DFT results

[HSE] MgZnTe₂ (space group No. 156): calculated smallest valence-to-conduction band separation at the same k-point = 2.29 eV, calculated band gap with SOC = 1.99 eV, calculated direct band gap with SOC = 1.99 eV
[r²SCAN] YMgZn (space group No. 62): average Bader charge of Y = 1.38 e, average Bader charge of Mg = 1.02 e, average Bader charge of Zn = -2.40 e
[r²SCAN+rVV10] C₁₃H₁₅BrNO₅Re (space group No. 2): hole effective mass mh* at 10° from the b* axis = 14 m0, hole eff. mass (7° from c) = 49 m0
[r²SCAN] CeRh₃ (space group No. 221): abs. cross section per particle volume (small sphere in water, 400–700 nm) = 12 μm²/μm³, abs. cross section per particle volume (small sphere in water, 700–1350 nm) = 3.0 μm²/μm³
[r²SCAN] Ti3Co2Si4 (space group C2/m): shortest Co–Si bond length = 2.20 Å, shortest Ti–Si bond length = 2.58 Å
[r²SCAN+rVV10] GaS (gallium monosulfide) (space group No. 166): abs(CQ) for S = 10.2 MHz, highest zero-field quadrupole resonance frequency of the S nuclei = 5.08 MHz
[r²SCAN] Sc₃Pt₄In (space group No. 51): abs. cross section per particle volume (small sphere in water, 400–700 nm) = 29 μm²/μm³, abs. cross section per particle volume (small sphere in water, 700–1350 nm) = 3.7 μm²/μm³
[r²SCAN] Mg₂ZrAl (space group No. 123): bare conduction-electron plasma energy Ep = 4.33 eV, minimum unscreened plasma energy over polarizations = 3.61 eV, lowest-energy plasmon = 13.90 eV, total solar absorptance of an opaque surface = 46 %, visible light transmission (VLT) through a 10 nm film = 26 %, width of the photon-energy range with hyperbolic dispersion = 0.00 eV